{"formula": "monoclinic Rb₂PbS₂", "sg": "P2₁/c, #14", "case": "(11-1) facet", "xc": "r2SCAN meta-GGA", "surface formation energy [J m-2]": 0.16}
{"formula": "EuZnGe", "sg": "P63/mmc", "case": "(10-12) surface", "xc": "r2SCAN meta-GGA", "surface formation energy [J m-2]": 0.94}
{"formula": "trigonal AlGeP", "sg": "P3m1, #156", "case": "(11-21) facet", "xc": "r2SCAN meta-GGA", "remark": "may be polar", "surface formation energy [J m-2]": 1.16}
{"formula": "hexagonal LiMnO₄·3H₂O", "sg": "P6₃mc, #186", "case": "(10-11) facet, without spin polarization", "xc": "r2SCAN+rVV10", "remark": "may be polar", "surface formation energy [J m-2]": 0.39}
{"formula": "trigonal Mn₃Si₂Se₆", "sg": "P-31c, #163", "case": "(0001) facet", "xc": "r2SCAN meta-GGA", "remark": "may be polar", "surface formation energy [J m-2]": 0.61}
{"formula": "tetragonal ScMgMo", "sg": "P4/nmm, #129", "case": "(001) facet", "xc": "r2SCAN meta-GGA", "surface formation energy [J m-2]": 0.76}
{"formula": "tetragonal La₅Ag₃", "sg": "I4/mcm, #140", "case": "(001) facet", "xc": "r2SCAN meta-GGA", "surface formation energy [J m-2]": 0.81}
{"formula": "triclinic CsHS₂O₇", "sg": "P-1, #2", "case": "(001) facet", "xc": "r2SCAN+rVV10", "surface formation energy [J m-2]": 0.16}